With HSE06, we obtain for a pair made of substitutional nitrogen on the oxygen site and substitutional silicon on the aluminum site in α-Al₂O₃ (minimum-energy configuration at every charge state) (remark: not checked against measurements) a charge-state transition level (0/2-) referenced to the VBM of 7.32 eV, a d(ET − EV)/dp, 0/-2 level of 42 meV/GPa and a pressure coefficient of EC − ε(0/-2) of 10 meV/GPa. With harmonic transition-state theory on optB88-vdW//rev-vdW-DF2, we obtain for the reaction HCHO* → HCO* + H* on Ru(0001) precovered with 1.3 DMBD per nm² (1.59 nm² cell, dmbd: 2,3-dimethylbutadiene) (remark: the same calculation in rev-vdW-DF2 missed its lab check on clean surfaces' barriers; any barrier to entering the layer is left out) a log10(reaction probability per collision from the gas) at 300 °C, site blocking by the layer ignored of 0.0. With r²SCAN, we obtain for a Ga atom (bonded to 5 O; 3.78 Å from the defect) at an O vacancy (charge +2; the missing O was bonded to 1 In, 1 Ga and 1 Zn; nearest metals Zn at 2.2 Å, In at 2.4 Å, Ga at 2.7 Å, Ga at 3.2 Å and Ga at 3.8 Å) in amorphous mixed oxide of indium, gallium and zinc in the atomic proportions 1:4:1 (remark: such values missed their lab check; a learned potential made the glass; the sign means little, as η is near 1) a nuclear quadrupole coupling constant C_Q of ⁷¹Ga of 10.9 MHz and an EFG tensor asymmetry of 0.94. With GGA-PBEsol, we obtain for the band of the antisymmetric Si-N stretch of NH bonded to two Si (mixed with the bend of OH bonded to Si; one mode per cell) at the reacting site after the step O-H* + HfCl4 → O-HfCl3* + HCl on β-Si₃N₄(0001) functionalized with OH at 6.0/nm² and NH at 6.0/nm² (cell covering 1.5 square nanometres) (remark: such values missed their lab check in r2SCAN+rVV10; the product may have lower forms) a band position (harmonic approximation) of 945 cm^-1. With r²SCAN+rVV10//rev-vdW-DF2, we obtain for adsorbed CH₃CH₂CH₂ → adsorbed CH₃CHCH₂ + adsorbed H on θ-CuAl₂(101) with Al/Cu termination (remark: not checked against measurements) a ΔEr (each adsorbed species calculated separately) of 0.69 eV. With harmonic transition-state theory on rev-vdW-DF2, we obtain for the reaction ScCp3* → Sc(cyclo[CCHCHCHCH])Cp2* + H* on Al/Sc-terminated Al3Sc(111) precovered with 6.9 H per nm² (2.03 nm² of surface per periodic cell) (remark: this method missed its lab check on clean surfaces' barriers; the surface itself rearranges; the search may have missed a lower arrangement of the layer; only an estimate, as no saddle converged; may be too fast, as any rise to the separated fragments isn't counted) a log10 k_fwd (s⁻¹) at 200 °C of 7.6, a log10 k_fwd (s⁻¹) at 300 °C of 8.5 and a log10 k_fwd (s⁻¹) at 400 °C of 9.1. With LC-ωPBE-D3(BJ)/SMD//B3LYP-D4, we obtain for the cleavage of the Si–Br bond in the Si(SiH₃)₃–Br cluster model of halogen-etched silicon by HF₂⁻ in aqueous solution (no added explicit water, 1 mol L⁻¹ etchant, associative reaction path) (remark: this method missed its lab check; rough, as its top isn't a saddle; with so few waters the barrier may be far off) a Gibbs free energy barrier at 25 °C (largest rise from the reactants or any preceding minimum) of 29.7 kJ mol⁻¹ and a base-10 logarithm of the per-bond Eyring rate in s⁻¹ at 25 °C and an etchant concentration of 1 mol L⁻¹ of 7.6. With PBEsol ΔSCF on r²SCAN+rVV10 geometries, we obtain for an Al atom (bonded to 2 C and Cl, and to O of the surface) of intact adsorbed [AlMe2Cl]2 on α-cristobalite SiO₂(101) surface with 4.9 single silanol groups per nm² (adsorbed at an areal density of 0.61/nm²) (remark: its lab check passed, but had no case like this; partly dissociated, with a bond stretched by over 18%; its calibration, in a metal, may not carry over) an Al 2p3/2 binding energy (referenced to the vacuum level of the adsorbate-free surface, calibrated to one measured line) of 79.32 eV. Calculations on an O atom (bonded to 2 In and 1 Ga; to 2 In and 2 Ga without the defect; 2.18 Å from the defect) at an O vacancy holding one H (charge -1; as H on metal; the missing O was bonded to 1 In, 1 Ga and 2 Zn; nearest metals Zn at 1.8 Å, Zn at 1.9 Å, Ga at 2.1 Å, In at 2.4 Å and In at 3.4 Å) in amorphous mixed oxide of indium, gallium and zinc in the atomic proportions 2:3:1 with r²SCAN (remark: not checked against measurements; a learned potential made the glass; metals trap two of the electrons, and in HSE06 such forms are almost never as stable as charge +1; without the cell's charged background, about 0.2 eV higher per unit of positive charge; with the core hole its sign may differ) yield an initial-state oxygen 1s core-electron binding energy minus its mean value in the film without defects of -0.04 eV and an initial-state O 1s core-level binding energy shift relative to the same atom in the defect-free structure of -0.34 eV. Calculations on a Ga atom (bonded to 5 O; 3.74 Å from the defect) at interstitial H (charge +1; as a hydroxyl; nearest metals In at 2.6 Å, In at 2.6 Å, In at 2.6 Å, Zn at 2.7 Å and Zn at 3.0 Å) in melt-quenched amorphous InGaZnO₄ (quench rate 3 K/ps) with r²SCAN (remark: not checked against measurements; a learned potential made the glass; without the cell's charged background, about 0.2 eV higher per unit of positive charge; with the core hole its sign may differ) yield an initial-state gallium 1s core-electron binding energy minus its mean value in the film without defects of -0.18 eV and an initial-state Ga 1s core-level binding energy shift relative to the same atom in the defect-free structure of 0.08 eV. With r²SCAN+rVV10//rev-vdW-DF2, we obtain for the reaction Ti(N(CH3)2)2Cl2* → Ti(N(CH3)2)2Cl* + Cl* on Si-terminated C54-TiSi2(111) precovered with 7.3 CH3 per nm² (1.36 nm² of surface per periodic cell) (remark: the same calculation in rev-vdW-DF2 missed its lab check on clean surfaces' barriers; the surface itself rearranges; the layer rearranges into a lower form than its reference; an adsorbed state may be short-lived; the layer has a lower arrangement that the search missed; counts from the reactant's rearranged layer; the top may be too high, as its layer is in a higher form than the reactant's; may include a further rebuilding of the surface) a barrier height from the adsorbed reactant to the transition state of 1.70 eV. With transition-state theory on RPBE//r²SCAN+rVV10, we obtain for the reaction TiCl4 → TiCl3* + Cl* (dissociative adsorption) on clean Co(0001) (cell cross-section 0.84 nm² parallel to the surface) (remark: r2SCAN+rVV10 missed its lab check on barriers) a log10[k(100 °C)/s⁻¹], starting from the adsorbed state of 9.5, a log10[k(200 °C)/s⁻¹], starting from the adsorbed state of 10.2, a log10[k(300 °C)/s⁻¹], starting from the adsorbed state of 10.7 and a log10[k(400 °C)/s⁻¹], starting from the adsorbed state of 11.0. With r²SCAN molecular dynamics, we obtain for the recoil ejection of F from the surface of initially bare Mo(100), then modified (added F: 5.1 per nm²) (kick along the outward normal to the F atom, which has 2 F-Mo bonds to the surface and is outermost, 0.79 nm² cell at 0 K) (remark: this method missed its lab check on differences between elements' cohesive energies; the fragment may still share charge with the slab where its flight was stopped; r2SCAN probably overstates the slab's magnetism; from the kinematics of one elastic head-on hit from behind, so not a sputtering threshold) a minimum He ion energy needed to transfer the threshold recoil energy of 10.1 eV, a minimum Ne ion energy needed to transfer the threshold recoil energy of 5.83 eV, a minimum Ar ion energy needed to transfer the threshold recoil energy of 6.67 eV, a minimum Kr ion energy needed to transfer the threshold recoil energy of 9.67 eV, a minimum Xe ion energy needed to transfer the threshold recoil energy of 13.2 eV and a threshold electron energy for knock-on ejection of 48.2 keV. In experiments on AlN (P63mc), the defect level above the valence band is 2.6 eV (for Mn, deep acceptor, photoionization absorption bands). With r²SCAN, we obtain for Mn on Al's site in wurtzite AlN (space group P63mc) (net spin 4 μB at charge 0 and 5 μB at charge -1) (remark: this method missed its lab check) a charge-state transition level (0/-) referenced to the VBM of 2.08 eV and a charge-state transition level (0/-) under the CBM of 2.82 eV. Calculations on the aqueous cleavage of the Si-O bond of SiF3-OSi(OH)3 (a cluster model of SiO2) by H3PO4 with H3O⁺ (3 further explicit waters, etchant at 1 mol/L, its parts already together, associative path) with LC-ωPBE-D3(BJ)/SMD//B3LYP-D4 (remark: this method missed its lab check) yield a Gibbs free energy barrier at 25 °C (largest rise from the reactants or any preceding minimum) of 58.4 kJ mol⁻¹ and a log10 of the per-bond transition state theory rate in s⁻¹ at 25 °C with 1 M preformed etchant complex of 2.6. Calculations on the reaction Al-O + CH3OH → Al-OCH3 + H-O of one molecule with one Al-O bond in vitreous LaAlO₃ (at a representative 1.81 Å Al–O bond, attacked Al coordinated by 4 O, leaving O by 2 Al and 2 La at 94°, 97° and 158° to the bond) with r²SCAN+rVV10 (remark: a learned potential made the glass; other bonds change too; rough, as the saddle's unstable mode wasn't resolved; the attacked bond doesn't fully break) yield a ΔE_ZPE at the TS (vs. free gas + empty glass) of 0.05 eV. Calculations on the reaction Ni(tmeda)Cl2* → NiCl2* + tmeda* on Ni/Si-terminated NiSi(111) precovered with 2.6 N(CH3)2 per nm² (1.54 nm² cell, tmeda: tetramethylethylenediamine) with harmonic transition-state theory on r²SCAN+rVV10//rev-vdW-DF2 (remark: the same calculation in rev-vdW-DF2 missed its lab check on clean surfaces' barriers; the path may rise further; any barrier to entering the layer is left out; only an estimate, as no saddle converged; may be too fast, as any rise to the separated fragments isn't counted; may be bound too weakly, as this method favours another spin) yield a log10(reaction probability per collision from the gas) at 300 °C, site blocking by the layer ignored of -1.4. Calculations on a single Ag adatom on Ir(111) under 1.5% of biaxial compression with transition-state theory on r²SCAN+rVV10 (remark: not checked against measurements) yield a hopping rate per path in the easiest direction at 25 °C of 2.4e+10 s⁻¹ and a hopping rate per path in the easiest direction at 100 °C of 5.4e+10 s⁻¹. With r²SCAN, we obtain for an O atom (bonded to 3 Ga; 3.41 Å from the defect) at an O vacancy (charge +2; the missing O was bonded to 1 In and 2 Ga; nearest metals Ga at 2.1 Å, Ga at 2.4 Å, In at 2.5 Å, Ga at 3.6 Å and Ga at 3.6 Å) in amorphous InGaO_x (In/Ga = 1/5) (remark: not checked against measurements; a learned potential made the glass; includes a lasting rearrangement of the glass; without the cell's charged background, about 0.2 eV higher per unit of positive charge; with the core hole its sign may differ) an initial-state oxygen 1s core-electron binding energy minus its mean value in the film without defects of 0.26 eV and an initial-state O 1s core-level binding energy shift relative to the same atom in the defect-free structure of -0.04 eV. Calculations on the gas-phase protolysis TiBr4 + PH3 → Ti(PH2)Br3 + HBr with ωB97X-D3(BJ) yield a 298 K reaction entropy at 1 bar of 22.4 J/(mol K) and a change in zero-point energy on reaction of -5.7 kJ mol⁻¹. Calculations on a Zn atom (bonded to 4 O and 1 H; to 4 O without the defect; 1.83 Å from the defect) at an O vacancy holding two H (charge 0; as two H on metals; the missing O was bonded to 3 In and 1 Zn; nearest metals In at 2.0 Å, Zn at 2.3 Å, In at 2.5 Å, In at 2.5 Å and Zn at 2.6 Å) in amorphous mixed oxide of indium, gallium and zinc in the atomic proportions 2:1:3 with HSE06 on r²SCAN geometries (remark: such values missed their lab check; a learned potential made the glass) yield a zinc-67 quadrupolar coupling C_Q of 17.7 MHz. With r²SCAN+rVV10, we obtain for an N atom (in C4H12HfN2; bonded to 2 C and Hf, and to Zr of the surface) of the adsorbed product of the step O-H* + O-Hf(NMe2)3* → (O)2Hf(NMe2)2* + HNMe2 (earlier: Hf(NMe2)4 binds at O-H and loses NMe2 as HNMe2) on hydroxylated monoclinic ZrO2(-111), with 4.5 bridging OH per nm² (coverage 0.75 per nm²) (remark: the product may have lower forms) a shortest N–C bond length of 1.46 angstrom, a N-C bond length (max) of 1.47 angstrom, a r(N-Hf) of 2.20 angstrom, a nitrogen–zirconium bond distance to the surface of 2.40 angstrom and a vertical distance above the highest heavy atom of the adsorbate-free surface of 1.1 angstrom. Calculations on an orthorhombic (Pca2_1) ZrO₂(001) ferroelectric capacitor with Ti-terminated TiN(111) electrodes at zero bias (8 cation planes thick, rock-salt TiN strained to fit the film, abrupt single-domain model, polarization counted from cubic fluorite, with 1 O added for each outermost cation at its top interface, polarized toward the top interface, at the interface that the polarization points toward) with r²SCAN+rVV10 (remark: not checked against measurements; the film reconstructed here) yield a distance along the interface normal from the film's last cations to the 1st electrode layer of 2.84 angstrom, a buckling Δz of the first electrode plane of 0.11 angstrom, an areal Bader charge density of the nearer half of the electrode of 10.04 e/nm², a mean O Bader charge (outermost O sites of the film) of -1.38 e and a maximum protrusion of film oxygen beyond the film's outermost cations of 1.75 angstrom. With HSE06, we obtain for a pair made of a boron vacancy defect and interstitial hydrogen in c-BN (charge 0, spin 1, about C3v symmetry, nucleus: B with 4 N at 1.56 Å, 2.89 Å from the atom with the most spin, mean of 3 alike) (remark: in a test radical the isotropic part was over 25% off the all-electron value) a smallest-magnitude ¹¹B A-tensor principal component of -0.40 MHz, a principal ¹¹B hyperfine coupling constant with the second-largest absolute value of -1.42 MHz, a ¹¹B hyperfine tensor eigenvalue of largest magnitude of -1.63 MHz and a part of the ¹¹B hyperfine constant a_iso due to core-electron spin polarization of 0.12 MHz. Calculations on a Br atom (bonded to Ti of the surface; accepting an H bond from O) of reacted HBr (split into Br (on Ti) and H (on O)) on chlorinated rutile TiO2(110), with 2.6 terminal Cl and 2.6 bridging Cl per nm² (adsorbed at an areal density of 0.87/nm²) with r²SCAN ΔSCF on r²SCAN+rVV10 geometries (remark: not checked against measurements; other products may be lower) yield a Br 3d5/2 binding energy shift relative to Br bonded to H in gas-phase HBr of -2.95 eV, an initial-state contribution to the bromine 3d5/2 chemical shift from bromine bonded to hydrogen in HBr vapour of 0.00 eV and a Br 3d5/2 BE shift due to final-state effects, referenced to Br bound to H in HBr vapor of -2.95 eV. With r²SCAN on HSE06 geometries, we obtain for substitutional iron on the silicon site in zincblende SiGe (space group F4̄3m) (an ordered alloy, charge -2, spin 2, about Td symmetry, nucleus: Ge with 4 Si at 2.39 to 2.40 Å, 6.06 Å from the atom with the most spin, mean of 12 alike) a Voronoi atomic spin population ρ of 0.016 electrons. With rev-vdW-DF2, we obtain for a bilayer of ZrSSe (S-Zr-Se from the bottom) in AbC BaC stacking (stacking notation starts at the bottom, capitals mark anions) (remark: not checked against measurements; sensitive to the choice of valence shells) an energy difference relative to the AbC AcB stacking configuration of -3.73 meV per unit cell and a spacing of the atomic planes bounding the van der Waals gap of 3.036 angstrom. Calculations on P42/nmc tetragonal Hf₀.₅Zr₀.₅O₂ containing 12.5% yttrium and 6.25% tungsten on the metal sites (no applied stress, one SQS realization with cell contents Hf₁₃Zr₁₃Y₄W₂O₆₄) with GGA-PBEsol (remark: the same calculation in r2SCAN+rVV10 missed its lab check; the tetragonal cell is distorted, and is tetragonal only on average) yield a total energy difference with respect to the polar Pca2_1 polymorph of -8.4 meV per formula unit. Calculations on a Zr atom (bonded to 6 O at 2.12 to 2.29 Å; 2.1 Å from the defect's centre; 1.4 Å into the orthorhombic Hf0.5Zr0.5O2 from the interface) at an O vacancy (charge -1; spin moment 1 μB; at the interface) in a stack of (100)-oriented orthorhombic Hf₀.₅Zr₀.₅O₂ on amorphous Al₂O₃ with PBEsol ΔSCF on HSE06 geometries (remark: atoms' shifts narrowly missed their lab check; one small model of the interface; the alloy is an ordered stand-in; the mean of any spin-split line) yield a Zr 3d chemical shift relative to the same atom in the absence of the defect of -1.89 eV. Calculations on gaseous ScCl2(NHtBu) (name: (tert-butylamido)dichloroscandium) with CCSD(T)//ωB97X-D3(BJ) (remark: not checked against measurements) yield a vertical ionization energy of 9.25 eV, an adiabatic ionization energy (AIE) including structural rearrangement of the cation of 8.32 eV, an adiabatic electron affinity of 1.06 eV and a VDE of the anion of 1.26 eV. Calculations on a regular Hf-O bond near the interface of the (100) face of orthorhombic Hf₀.₅Zr₀.₅O₂ on amorphous SiO₂ (0.2 Å into the orthorhombic Hf0.5Zr0.5O2 from interface 1, total charge 0, reaction: among the atoms of Hf-O + HF, a step that breaks Zr-O, Hf-O, Hf-O, Hf-O, Si-O and F-H and forms Zr-O, Hf-O, Hf-O, Si-F and O-H) with r²SCAN + harmonic transition-state theory (remark: one path at one site in one model; a more direct path may be much lower; an end point may not be fully relaxed; the path dips below its end; only H's modes are counted, with one too many at the saddle; no tunnelling; not checked against measurements) yield a H/D KIE for the reverse step at 125 °C of 2.3 and a H/D KIE for the reverse step at 400 °C of 1.7. Calculations on Fe on Ga's site in beta-Ga2O3 (space group C2/m) (charge -1, spin 2, on the Ga site with 6 O at a mean 2.00 Å, about Cs symmetry, nucleus: O with 2 Ga at 1.81 Å and 1 Fe at 2.01 Å, 2.01 Å from the atom with the most spin) with r²SCAN on HSE06 geometries yield a nuclear quadrupole coupling constant of ¹⁷O of 5.77 MHz and a Voronoi atomic spin population ρ of 0.071 electrons.